Computed values

the reaction of the OH⁻ anion with Si(OSiH3)F2–OSiH3 (model compound for SiO2) that cleaves the Si–O linkage in water (3 additional explicit water molecules, 1 M etchant, associative mechanism) was studied in ωB97M-V/SMD//B3LYP-D4 (remark: this method missed its lab check), where its activation free energy at 25 °C (largest rise from the reactants or any earlier minimum) equals 65.6 kJ mol⁻¹ and its log10 of the reaction rate per bond in 1/s from the Eyring equation at 25 °C with 1 M etchant equals 1.3.
Within ωB97M-V/SMD//B3LYP-D4, the scission of the boron–fluorine bond of the anion [B(OH)F2-F]⁻ by aqueous OH⁻ (1 M etchant, 3 more waters treated explicitly, direct channel with no intermediate adduct, distinct from the lowest-lying path found) (remark: this method missed its lab check; continuum solvation is poor at so high a charge) is found to have an activation free energy at 25 °C (largest rise from the reactants or any earlier minimum) of 132.2 kJ mol⁻¹.
Within ωB97M-V/SMD//B3LYP-D4, Si–Si bond rupture on H₂O attack in aqueous medium (silicon represented by the cluster Si(SiH3)F2–SiH3) (alt. to lowest path found, associative mechanism, pure H₂O, 3 additional explicit H₂O) (remark: this method missed its lab check) is found to have an activation free energy at 25 °C (largest rise from the reactants or any earlier minimum) of 81.4 kJ mol⁻¹.
Within ωB97M-V/SMD//B3LYP-D4, the aqueous cleavage of the Si-O bond of Si(OSi(OH)3)(OH)2-OSi(OH)3 (a cluster model of SiO2) by water (alt. to lowest path found, associative mechanism, pure H₂O, 3 additional explicit H₂O) (remark: this method missed its lab check) is found to have an activation free energy at 25 °C (largest rise from the reactants or any earlier minimum) of 82.5 kJ mol⁻¹.
Within LC-ωPBE-D3(BJ)/SMD//B3LYP-D4, the aqueous cleavage of the Si-O bond of SiF-O at a corner of the cage Si4O6, whose other corners bear H (a cluster model of SiO2) by HF (microsolvated by 3 extra waters, 1 mol/L etchant, associative route, not the most favorable path found) (remark: this method missed its lab check; rough, as a constrained structure stands in for a saddle) is found to have an activation free energy at 25 °C (largest rise from the reactants or any earlier minimum) of 41.7 kJ mol⁻¹.
Within ωB97M-V/SMD//B3LYP-D4, the Si–N bond-breaking reaction of Si(OH)3-N(SiH3)2 (a cluster representing silicon nitride) with HF and H3PO4 in water (3 more waters included explicitly, 1 mol dm⁻³ etchant with its components already associated, proceeds associatively, not by the lowest path found) (remark: this method missed its lab check; ωB97M-V's Si-N barriers are far below those from measured etch rates) is found to have an activation free energy at 25 °C (largest rise from the reactants or any earlier minimum) of 65.8 kJ mol⁻¹.
the aqueous Si(CH3)3-NHSiH3 + F⁻ reaction (Si–N cleavage, SiCN cluster model) (extra explicit H2O: 3, etchant: 1 mol/L, pathway: direct, no adduct) was studied in r2SCAN-D4/SMD//B3LYP-D4 (remark: this method missed its lab check; ωB97M-V's Si-N barriers are far below those from measured etch rates), where its activation free energy at 25 °C (largest rise from the reactants or any earlier minimum) equals 95.8 kJ mol⁻¹ and its log10 of the reaction rate per bond in 1/s from the Eyring equation at 25 °C with 1 M etchant equals -4.0.
the aqueous cleavage of the Si-N bond of SiF3-NH2 (a cluster model of silicon nitride) by water (helped by H3PO4) (3 further explicit waters, etchant at 1 mol/L, an alternative to the lowest path found, associative path) was studied in PBE0-D3(BJ)/SMD//B3LYP-D4 (remark: this method missed its lab check; ωB97M-V's Si-N barriers are far below those from measured etch rates), where its activation free energy at 25 °C (largest rise from the reactants or any earlier minimum) equals 62.2 kJ mol⁻¹.
Within LC-ωPBE-D3(BJ)/SMD//B3LYP-D4, the reaction of the OH⁻ anion with Hf(OH)3–OHf(OH)3 (model compound for HfO2) that cleaves the Hf–O linkage in water (no further explicit waters, etchant at 1 mol/L, hydrolysis) (remark: this method missed its lab check; the metal has fewer neighbors than in many solids, so may react far more easily than its film; the metal may hold too few waters; with so few waters the separated reactants lie too high, so the etchant seems too reactive; ωB97M-V's barriers on metals are below measured ones; forms with a further bridge, which can be much lower, were left out) is found to have an activation free energy at 25 °C (largest rise from the reactants or any earlier minimum) of 100.2 kJ mol⁻¹ and a log10 of the reaction rate per bond in 1/s from the Eyring equation at 25 °C with 1 M etchant of -4.8.
HF-induced splitting of Si(OH)2F-OSiH3 (SiO2 model cluster) at its Si–O bond under aqueous conditions (no further explicit waters, etchant at 1 mol/L, an alternative to the lowest path found, associative path) was studied in DLPNO-CCSD(T)/CBS//B3LYP-D4 plus ωB97M-V/SMD solvation (remark: this method missed its lab check; the vibrations don't confirm a saddle), where its activation free energy at 25 °C (largest rise from the reactants or any earlier minimum) equals 110.2 kJ mol⁻¹.
Within LC-ωPBE-D3(BJ)/SMD//B3LYP-D4, the aqueous cleavage of the Si-O bond of Si(OPO(OH)2)(OSiH3)2-OSiH3 (a cluster model of SiO2) by OH⁻ (microsolvated by 3 extra waters, 1 mol/L etchant, associative route, not the most favorable path found) (remark: this method missed its lab check) is found to have an activation free energy at 25 °C (largest rise from the reactants or any earlier minimum) of 48.3 kJ mol⁻¹.
the reaction in which aqueous F⁻ cleaves the Ge-H bond of Ge(OH)3-H (3 additional explicit water molecules, 1 M etchant, associative mechanism) was studied in ωB97M-V/SMD//B3LYP-D4 (remark: this method missed its lab check; ωB97M-V's barriers for Ge and SiGe are far above those from measured etch rates), where its activation free energy at 25 °C (largest rise from the reactants or any earlier minimum) equals 149.1 kJ mol⁻¹, its log10 of the reaction rate per bond in 1/s from the Eyring equation at 25 °C with 1 M etchant equals -13.3 and its log10 k_Eyring (second order, per bond, k in L mol⁻¹ s⁻¹, dilute limit, 25 °C) equals -13.3.
Within r2SCAN-D4/SMD//B3LYP-D4, the breaking of the Y-O bond in a cluster model of Y2O3, Y(OH)F(H2O)-OY(OH)2(H2O), by HF with H3O⁺ participation in the aqueous phase (via initial addition of the incoming ligand to the metal, 1 M etchant as a preformed complex, 3 added explicit waters) (remark: this method missed its lab check; rough, as its top isn't a saddle; the metal has fewer neighbors than in many solids, so may react far more easily than its film; the metal may hold too few waters; ωB97M-V's barriers on metals are below measured ones; forms with a further bridge, which can be much lower, were left out) is found to have an activation free energy at 25 °C (largest rise from the reactants or any earlier minimum) of 43.5 kJ mol⁻¹ and a log10 of the pseudo-first-order Eyring rate constant per bond in s⁻¹ at 25 °C and 1 mol/L preassociated etchant of 5.2.
the wet-chemical oxidation of SiGe by aqueous peracetic acid as modeled at the Ge-H bond of the Ge(GeH3)2(SiH3)-H cluster (3 additional explicit water molecules, 1 M etchant, single-step oxidation) was studied in ωB97M-V/C-PCM//B3LYP-D4 (remark: this method missed its lab check; B3LYP-D4 and ωB97M-V disagree, so the saddle may be misplaced; probably too high, as this functional overestimates saddles with a long O-O bond; ωB97M-V's barriers for Ge and SiGe are far above those from measured etch rates), where its activation free energy at 25 °C (largest rise from the reactants or any earlier minimum) equals 140.3 kJ mol⁻¹ and its log10 of the reaction rate per bond in 1/s from the Eyring equation at 25 °C with 1 M etchant equals -11.8.
NH3-assisted hydrolysis of the Si–N bond in the silicon nitride cluster model Si(NHSiH3)3-NH2 in aqueous solution (3 additional explicit water molecules, 1 M etchant, associative mechanism) was studied in r2SCAN-D4/SMD//B3LYP-D4 (remark: this method missed its lab check; ωB97M-V's Si-N barriers are far below those from measured etch rates), where its activation free energy at 25 °C (largest rise from the reactants or any earlier minimum) equals 55.7 kJ mol⁻¹ and its log10 of the reaction rate per bond in 1/s from the Eyring equation at 25 °C with 1 M etchant equals 3.0.
Within ωB97M-V/SMD//B3LYP-D4, the aqueous cleavage of the Si-O bond of Si(OCH3)2(CH2OC(O)(CH2CH2CH3))-OCH3 by acid hydrolysis with H3O⁺ (3 further explicit waters, etchant at 1 mol/L, associative path) (remark: this method missed its lab check; probably too high, as the hydronium must stay beside the bond) is found to have an activation free energy at 25 °C (largest rise from the reactants or any earlier minimum) of 66.6 kJ mol⁻¹, a log10 of the reaction rate per bond in 1/s from the Eyring equation at 25 °C with 1 M etchant of 1.1 and a log10 k_Eyring (second order, per bond, k in L mol⁻¹ s⁻¹, dilute limit, 25 °C) of 1.1.
Within r2SCAN-D4/SMD//B3LYP-D4, Si nitride Si-N bond cleavage by HF + H3O⁺ (Si(NH2)3-N(SiH3)2 cluster, water as solvent) (3 more waters included explicitly, 1 mol dm⁻³ etchant with its components already associated, proceeds associatively) (remark: this method missed its lab check; probably overstates the barrier, as another protonated group would leave first; ωB97M-V's Si-N barriers are far below those from measured etch rates) is found to have an activation free energy at 25 °C (largest rise from the reactants or any earlier minimum) of 75.1 kJ mol⁻¹ and a log10 of the pseudo-first-order Eyring rate constant per bond in s⁻¹ at 25 °C and 1 mol/L preassociated etchant of -0.4.
bond-breaking attack by aqueous F⁻ on the Si–O bond of the Ga-silicate model cluster Si(OH)3–OGa(OH)2(H2O) (3 additional explicit water molecules, 1 M etchant, associative mechanism) was studied in LC-ωPBE-D3(BJ)/SMD//B3LYP-D4 (remark: this method missed its lab check; a lower path may exist; the metal has fewer neighbors than in many solids, so may react far more easily than its film; the metal may hold too few waters; forms with a further bridge, which can be much lower, were left out), where its activation free energy at 25 °C (largest rise from the reactants or any earlier minimum) equals 72.0 kJ mol⁻¹ and its log10 of the reaction rate per bond in 1/s from the Eyring equation at 25 °C with 1 M etchant equals 0.2.
Within PBE0-D3(BJ)/SMD//B3LYP-D4, the aqueous cleavage of the Ge-Si bond of GeH(SiH3)(OH)-SiH3 (a cluster model of SiGe) by HF2⁻ (3 further explicit waters, etchant at 1 mol/L, direct path with no adduct) (remark: this method missed its lab check; ωB97M-V's barriers for Ge and SiGe are far above those from measured etch rates) is found to have an activation free energy at 25 °C (largest rise from the reactants or any earlier minimum) of 144.2 kJ mol⁻¹ and a log10 of the reaction rate per bond in 1/s from the Eyring equation at 25 °C with 1 M etchant of -12.5.
Within r2SCAN-D4/SMD//B3LYP-D4, the Ge–O bond-breaking reaction in the etching of GeO2 by aqueous HF2⁻ with NH4⁺, modeled by the Ge(OH)3-OGe(OH)3 cluster (3 more waters included explicitly, 1 mol dm⁻³ etchant with its components already associated, proceeds associatively) (remark: this method missed its lab check) is found to have an activation free energy at 25 °C (largest rise from the reactants or any earlier minimum) of 18.0 kJ mol⁻¹ and a log10 of the pseudo-first-order Eyring rate constant per bond in s⁻¹ at 25 °C and 1 mol/L preassociated etchant of 9.6.
the aqueous cleavage of the Zn-O bond of Zn(OH)(H2O)2-OZn(OH)(H2O)2 (a cluster model of an oxide of In, Ga, Zn or Sn, such as IGZO or ITO) by H2SO4 (3 further explicit waters, etchant at 1 mol/L, its parts already together, a path on which the metal first binds the new group) was studied in ωB97M-V/SMD//B3LYP-D4 (remark: this method missed its lab check; the metal has fewer neighbors than in many solids, so may react far more easily than its film; the metal may hold too few waters; ωB97M-V's barriers on metals are below measured ones; forms with a further bridge, which can be much lower, were left out), where its activation free energy at 25 °C (largest rise from the reactants or any earlier minimum) equals 38.4 kJ mol⁻¹ and its log10 of the pseudo-first-order Eyring rate constant per bond in s⁻¹ at 25 °C and 1 mol/L preassociated etchant equals 6.1.
Within ωB97M-V/SMD//B3LYP-D4, the H3PO4-aided aqueous reaction of water with the SiO2 model cluster Si(OH)3-OSiF3 that breaks the Si–O bond (microsolvated by 3 extra waters, 1 mol/L etchant, associative route, not the most favorable path found) (remark: this method missed its lab check) is found to have an activation free energy at 25 °C (largest rise from the reactants or any earlier minimum) of 81.6 kJ mol⁻¹.
the H2SO4-aided aqueous reaction of water with the SiO2 model cluster Si(OH)3-OSi(OH)3 that breaks the Si–O bond (3 more waters included explicitly, 1 mol dm⁻³ etchant with its components already associated, proceeds associatively) was studied in ωB97M-V/C-PCM//B3LYP-D4 (remark: this method missed its lab check), where its activation free energy at 25 °C (largest rise from the reactants or any earlier minimum) equals 64.9 kJ mol⁻¹ and its log10 of the pseudo-first-order Eyring rate constant per bond in s⁻¹ at 25 °C and 1 mol/L preassociated etchant equals 1.4.
the aqueous cleavage of the Ga-P bond of Ga(OH)2(H2O)-PH2 (a cluster model of GaP) by OH⁻ (1 further explicit water, etchant at 1 mol/L, an alternative to the lowest path found, hydrolysis) was studied in ωB97M-V/SMD//B3LYP-D4 (remark: this method missed its lab check; the metal has fewer neighbors than in many solids, so may react far more easily than its film; the metal may hold too few waters; with so few waters the separated reactants lie too high, so the etchant seems too reactive; ωB97M-V's barriers on metals are below measured ones), where its activation free energy at 25 °C (largest rise from the reactants or any earlier minimum) equals 109.4 kJ mol⁻¹.
the aqueous oxidation of the Si-H bond of Si-H at a corner of a ten-atom cage cut from silicon and capped with H, as on a (111) face (a cluster model of silicon) by peracetic acid (3 additional explicit water molecules, 1 M etchant, single-step oxidation) was studied in r2SCAN-D4/SMD//B3LYP-D4 (remark: this method missed its lab check; B3LYP-D4 and ωB97M-V disagree, so the saddle may be misplaced), where its activation free energy at 25 °C (largest rise from the reactants or any earlier minimum) equals 70.3 kJ mol⁻¹ and its log10 of the reaction rate per bond in 1/s from the Eyring equation at 25 °C with 1 M etchant equals 0.5.
Within ωB97M-V/C-PCM//B3LYP-D4, the aqueous cleavage of the Si-O bond of Si(CH3)3-OSi(OH)3 (a cluster model of a silylated oxide or low-k film) by NH3 (3 further explicit waters, etchant at 1 mol/L, direct path with no adduct) (remark: this method missed its lab check) is found to have an activation free energy at 25 °C (largest rise from the reactants or any earlier minimum) of 124.1 kJ mol⁻¹ and a log10 of the reaction rate per bond in 1/s from the Eyring equation at 25 °C with 1 M etchant of -9.0.
the aqueous cleavage of the Si-O bond of Si(C3H7)(OH)2-OSiH3 (a cluster model of a low-k film or a silane's monolayer) by water (3 further explicit waters, in pure water, an alternative to the lowest path found, associative path) was studied in LC-ωPBE-D3(BJ)/SMD//B3LYP-D4 (remark: this method missed its lab check), where its activation free energy at 25 °C (largest rise from the reactants or any earlier minimum) equals 114.4 kJ mol⁻¹.
Within LC-ωPBE-D3(BJ)/SMD//B3LYP-D4, the aqueous cleavage of the Si-N bond of Si(NH2)3-NH2 (a cluster model of silicon nitride) by water (helped by NH4⁺) (3 additional explicit water molecules, 1 M etchant, associative mechanism) (remark: this method missed its lab check; ωB97M-V's Si-N barriers are far below those from measured etch rates) is found to have an activation free energy at 25 °C (largest rise from the reactants or any earlier minimum) of 40.7 kJ mol⁻¹ and a log10 of the reaction rate per bond in 1/s from the Eyring equation at 25 °C with 1 M etchant of 5.7.
the aqueous cleavage of the Si-N bond of Si(NHSiH3)F2-NHSiH3 (a cluster model of silicon nitride) by acid hydrolysis with H3O⁺ (3 further explicit waters, etchant at 1 mol/L, an alternative to the lowest path found, associative path) was studied in ωB97M-V/SMD//B3LYP-D4 (remark: this method missed its lab check; ωB97M-V's Si-N barriers are far below those from measured etch rates), where its activation free energy at 25 °C (largest rise from the reactants or any earlier minimum) equals 59.0 kJ mol⁻¹.
Within r2SCAN-D4/SMD//B3LYP-D4, the wet-etch step in which aqueous H3O⁺ hydrolyzes the Si-C bond of a SiF3-CH2SiH3 cluster representing SiC or SiCO (microsolvated by 3 extra waters, 1 mol/L etchant, associative route, not the most favorable path found) (remark: this method missed its lab check; probably too high, as the hydronium must stay beside the bond) is found to have an activation free energy at 25 °C (largest rise from the reactants or any earlier minimum) of 166.6 kJ mol⁻¹.
the aqueous cleavage of the Si-H bond of Si(SiH3)3-H (a cluster model of silicon) by water (helped by ethylenediamine) (3 additional explicit water molecules, 1 M etchant, associative mechanism) was studied in r2SCAN-D4/SMD//B3LYP-D4 (remark: this method missed its lab check), where its activation free energy at 25 °C (largest rise from the reactants or any earlier minimum) equals 77.2 kJ mol⁻¹ and its log10 of the reaction rate per bond in 1/s from the Eyring equation at 25 °C with 1 M etchant equals -0.7.
the wet-chemical oxidation of SiGe by aqueous peracetic acid as modeled at the Si-H bond of the Si(GeH3)(SiH3)(OH)-H cluster (3 extra explicit H2O, [etchant] = 1 M, multistep oxidation, not the lowest path found) was studied in r2SCAN-D4/SMD//B3LYP-D4 (remark: this method missed its lab check), where its activation free energy at 25 °C (largest rise from the reactants or any earlier minimum) equals 61.7 kJ mol⁻¹.